First-principles data

HSE06+D3(BJ) predicts that Ga8Se3S5 [Cm] (remark: doubtful: it includes the strain energy of another functional's geometry) has a mixing energy relative to GaSe and GaS in the P-6m2 structure of 6.678 meV per atom.